Simulation summary

Crystal & Space group & Case & Method & Remark & Result \\
\hline
CaF$_{2}$ (111) surface & - & reaction Ca(C2H5)2* → Ca vacancy + Ca(C2H5)2(g) at a top Ca atom (originally bonded to 7 F), 1.52 nm² supercell & rev-vdW-DF2//r²SCAN+rVV10 & not checked against measurements & etch product desorption energy 5.03 eV \\
amorphous oxide with a metal composition of In:Ga:Zn = 3:1:2 & - & O atom (bonded to 2 In and 2 Zn; 3.01 Å from the defect) at an O vacancy holding one H (charge +1; as H on metal; the missing O was bonded to 3 In and 1 Ga; nearest metals Ga at 1.9 Å, In at 2.2 Å, In at 2.3 Å, In at 2.7 Å and Zn at 3.0 Å) & LAK on r²SCAN geometries & such values missed their lab check; a learned potential made the glass & ¹⁷O quadrupolar coupling constant C_Q 1.44 MHz \\
near-interfacial V_O defect containing 2 added H atoms, a-Hf$_{0.5}$Zr$_{0.5}$O$_{2}$ on a-SiO$_{2}$ & - & 1.2 Å from interface 1 on the amorphous Hf$_{0.5}$Zr$_{0.5}$O$_{2}$ side & HISS & one site in one model; a metastable level in HSE06; the passivant doesn't stay bonded at the defect; its depth differs with its charge; the same calculation in HSE06 missed its lab check & E$_{t}$ − E$_{v}$ (+3/+2), a-Hf$_{0.5}$Zr$_{0.5}$O$_{2}$ 1.25 eV \\
Mo & Im-3m & randomly placed Ta atoms on Mo sites, 12.0 per 100 lattice sites & DFT (PBEsol) & - & smallest nearest-neighbour separation between tantalum atoms 2.74 Å; shortest Ta–Mo distance 2.68 Å; smallest nearest-neighbour separation between molybdenum atoms 2.66 Å \\
baddeleyite (zirconium(IV) oxide) & - & substitutional iridium on the zirconium site (IrZr), net magnetization 1 μB (q = 0), 0 μB (q = -1) & r2SCAN meta-GGA & this method missed its lab check & acceptor ionization energy (0/-) 2.01 eV; (0/-) charge transition level below the CBM 2.14 eV \\
hafnium(IV) oxide & Pca2$_{1}$, No. 29 & substitutional carbon on the oxygen site complexed with substitutional fluorine on the oxygen site (CO–FO), charge +2, spin 1/2, on the O site with 3 Hf at a mean 2.10 Å and the O site with 3 Hf at a mean 2.10 Å, about C1 symmetry, nucleus: Hf with 6 O at 2.09 to 2.30 Å and 1 C at 2.23 Å, 2.23 Å from the atom with the most spin & r²SCAN on HSE06 geometries & the electron may be partly the host's own & net spin within the atom's Voronoi cell 0.042 electrons \\
Be at the Σ5 symmetric tilt grain boundary on the (310) plane with [001] tilt axis in fcc Cu & - & solute swapped for a Cu atom 1.1 Å from the plane of the boundary, one per 0.81 nm² of boundary area & r2SCAN meta-GGA & this method missed its lab check & energy of the segregated solute minus that of the solute on a substitutional site in bulk Cu -0.18 eV \\
amorphous Si$_{3}$N$_{4}$ terminated with 4.3 F atoms and 4.3 NH groups per nm² & - & etch step (*N)3SiF + CF4(g) → (*N)2SiF2 + *N(CF3) (CF4 breaking the Si-N back bond), Si center, neighbors before reaction F (1.58 Å), N (1.73 Å), N (1.77 Å) and N (1.80 Å), scission of the 1.73 Å bond, 1.16 nm² cell & r²SCAN+rVV10 & a structure isn't fully relaxed; one patch of a glass that a learned potential made; one site of one small amorphous model; the surface is metastable, as it has a lower form & change Δp in the outward component of the cell's electric dipole moment from the starting surface to the activated complex 0.40 e Å; Hirshfeld charge on the reacting N atom at the transition state -0.34 e; Hirshfeld charge on the reacting Si atom at the transition state 0.48 e; Hirshfeld charge on the reacting C atom at the transition state 0.41 e; Hirshfeld charge on the reacting F atom at the transition state -0.17 e \\
Si-rich a-SiN:H with 13 at.% H (Si$_{52}$N$_{56}$H$_{16}$ model) & - & reaction Si-Si + H2 → Si-H + H-Si of one molecule with one Si-Si bond, at one 2.6 Å bond selected for low transition-state energy, attacked Si coordinated by 2 N and 2 Si, leaving Si by 1 N and 3 Si, its other bonds at 109°, 112° and 126° to the breaking bond & transition-state theory on r²SCAN+rVV10 & not checked against measurements; the glass is a bond-switching model; other bonds change too; no tunnelling or back reaction & log10 of the pre-exponential factor in s⁻¹ at 900 °C, including the zero-point contribution 10.4 \\
a single Bi adatom on θ-TaN(0001), with a full layer of NH in the places of the next N & - & unreacted with the surface & RPBE & the same calculation in r2SCAN+rVV10 missed its lab check; the intact adatom is only metastable; an idealized termination & adatom adsorption energy vs. free atom, sign chosen so that positive means bound 0.06 eV \\
bare Si(111), with adatoms and rest atoms (2×2) & - & B atom (in BCl2; bonded to 2 Cl, and to Si of the surface) of reacted BCl3 (split into BCl2 (on Si) and Cl (on Si)), coverage 0.65 per nm² & HSE06 ΔSCF on r²SCAN+rVV10 geometries & not checked against measurements; the real surface's full reconstruction is left out; other products may be lower; less sure, as electrons probably drifted into a level that the hole pulls down & B 1s BE shift from B with 3 bonded Cl neighbors in BCl$_{3}$ vapor -4.16 eV \\
Pd on Ni's site in amorphous Ni55W45 & - & mean over sites & r2SCAN meta-GGA & not checked against measurements; a learned potential made the glass; some hops end in hardly any well; only 2 sites gave a value; sites were chosen for an easy hop of the host's atom & E$_{m}$ into a neighbouring V_Ni 0.93 eV \\